Computed values

r²SCAN+rVV10 gives Cs2Th2Se5 (space group Cmc21) a mass density of 5.63 g/cm^3, a formation energy with respect to competing phases of 33 meV/atom and a cohesive energy per atom of 4.97 eV per atom. Experimentally, BaO (Fm-3m) has a density of 5.992 g/cm³ and a cohesive energy of 235 kcal/mol (six-coordinate structure). r²SCAN predicts that BaO (space group F-43m) has a mass density of 4.90 g/cm^3, a formation energy with respect to competing phases of 95 meV/atom and a cohesive energy per atom of 5.10 eV per atom.